First-principles data

According to r²SCAN+rVV10, rhombohedral Sc2GeTe4 (R-3m) has a hardening of the highest Raman-active phonon for 1% linear compression of 5.22 1/cm.